1. amorphous InGaZnO_x (In/Ga/Zn molar ratio 1/3/2), In atom (with a share of the trapped electrons; neighbours O at 2.07, 2.19 and 2.20 Å; nearest metal Ga at 2.54 Å; 2.72 Å from the defect) at interstitial H (charge -1; as a hydroxyl; nearest metals Ga at 2.4 Å, Ga at 2.7 Å, Ga at 2.7 Å, In at 2.7 Å and In at 2.8 Å): HSE06 ΔSCF on r2SCAN geometries (remark: not checked against measurements; a learned potential made the glass; metals trap two of the electrons, and in HSE06 such forms are almost never as stable as charge +1; without the cell's charged background, about 0.2 eV higher per unit of positive charge) In 3d XPS binding energy shift vs. the mean over In atoms in the defect-free film -0.16 eV
2. amorphous InGaZnO_x (In/Ga/Zn molar ratio 3/2/1), In atom (with a share of the trapped electrons; neighbours O at 2.25, 2.30, 2.31, 2.34 and 2.44 Å; nearest metal In at 3.09 Å; 3.0 Å from the defect) at interstitial H (charge -1; as a hydroxyl; nearest metals Ga at 2.5 Å, In at 2.7 Å, In at 2.9 Å, In at 2.9 Å and In at 3.0 Å): r2SCAN ΔSCF (remark: not checked against measurements; a learned potential made the glass; it may ionize in a larger cell; metals trap two of the electrons, and in HSE06 such forms are almost never as stable as charge +1; includes a lasting rearrangement of the glass; without the cell's charged background, about 0.2 eV higher per unit of positive charge) In 3d XPS binding energy shift vs. the mean over In atoms in the defect-free film -0.29 eV
3. amorphous InGaZnO_x (In/Ga/Zn molar ratio 2/1/1), In atom (with a share of the trapped electrons; neighbours O at 2.13, 2.15 and 2.16 Å; nearest metal Ga at 2.64 Å; 1.73 Å from the defect) at an O vacancy with one H 2.3 Å away (charge -1; as H on metal; the missing O was bonded to 1 In and 2 Ga; the metals nearest to the vacant site are Ga at 1.7 Å, In at 1.7 Å, Ga at 2.2 Å, Zn at 3.2 Å and In at 3.2 Å): r2SCAN ΔSCF (remark: not checked against measurements; a learned potential made the glass; it may ionize in a larger cell; metals trap two of the electrons, and in HSE06 such forms are almost never as stable as charge +1; without the cell's charged background, about 0.2 eV higher per unit of positive charge) In 3d XPS binding energy shift vs. the mean over In atoms in the defect-free film -0.46 eV
4. a-In-Zn-O (cation ratio In:Zn = 1:1), metal with a share of the trapped electrons at an O vacancy (charge 0): HSE06 ΔSCF on r2SCAN geometries (remark: not checked against measurements; a learned potential made the glass; some sites may ionize in a larger cell; some sites aren't minima in HSE06; some sites include a lasting rearrangement of the glass) mean In 3d core-level binding-energy shift over the 6 sites bonded to 5 O (relative to the In mean in the defect-free film) -0.35 eV
5. amorphous In-Ga-Zn oxide (In:Ga:Zn = 3:1:1), In atom (with a share of the trapped electrons; neighbours O at 2.15, 2.15, 2.21, 2.26 and 2.29 Å; nearest metal Ga at 3.02 Å; 2.08 Å from the defect) at an O vacancy (charge 0; the missing O was bonded to 4 In; nearest metals In at 1.8 Å, In at 2.1 Å, In at 2.4 Å, In at 2.6 Å and In at 3.8 Å): LAK ΔSCF on r2SCAN geometries (remark: not checked against measurements; a learned potential made the glass) In 3d XPS binding energy shift vs. the mean over In atoms in the defect-free film -0.08 eV
6. a-In-Zn-O (cation ratio In:Zn = 5:1), In atom (neighbours O at 2.08, 2.13, 2.15, 2.18 and 2.21 Å; H at 1.89 Å; nearest metal Zn at 3.13 Å; 1.89 Å from the defect) at an O vacancy with one H 4.1 Å away (charge +1; as H on metal; the missing O was bonded to 4 In; the metals nearest to the vacant site are In at 2.2 Å, In at 2.3 Å, In at 2.5 Å, In at 2.7 Å and Zn at 2.9 Å): r2SCAN ΔSCF (remark: not checked against measurements; a learned potential made the glass; without the cell's charged background, about 0.2 eV higher per unit of positive charge) In 3d XPS binding energy shift vs. the mean over In atoms in the defect-free film -0.24 eV
7. a-In-Zn-O (cation ratio In:Zn = 2:1), In atom (with a share of the trapped electrons; neighbours O at 2.07, 2.16, 2.26, 2.37 and 2.39 Å; nearest metal In at 2.94 Å; 6.71 Å from the defect) at an O vacancy holding one H (charge -1; as H on metal; the missing O was bonded to 3 In and 1 Zn; nearest metals In at 1.8 Å, In at 2.3 Å, Zn at 2.7 Å, In at 3.7 Å and In at 3.8 Å): r2SCAN ΔSCF (remark: not checked against measurements; a learned potential made the glass; it may ionize in a larger cell; metals trap two of the electrons, and in HSE06 such forms are almost never as stable as charge +1; without the cell's charged background, about 0.2 eV higher per unit of positive charge) In 3d XPS binding energy shift vs. the mean over In atoms in the defect-free film -0.43 eV
8. a-In-Ga-O (cation ratio In:Ga = 1:2), In atom (neighbours O at 2.08, 2.10, 2.14, 2.17 and 2.34 Å; nearest metal Ga at 2.98 Å; 2.14 Å from the defect) at an O vacancy (charge +2; the missing O was bonded to 2 In and 1 Ga; nearest metals Ga at 2.0 Å, In at 2.1 Å, In at 2.5 Å, In at 3.0 Å and In at 3.2 Å): HSE06 ΔSCF on r2SCAN geometries (remark: not checked against measurements; a learned potential made the glass; without the cell's charged background, about 0.2 eV higher per unit of positive charge) In 3d XPS binding energy shift vs. the mean over In atoms in the defect-free film 0.67 eV